Simulation summary

With HSE06, we obtain for a neutral arsenic monovacancy (site 4 of 6) in B₈PAs₆Sb (Cm) (32-atom cell) a calculated highest occupied to lowest unoccupied eigenvalue gap of 0.000 eV, a total spin magnetic moment of the cell of 1 μB and a maximum local spin moment of 0.249 μB.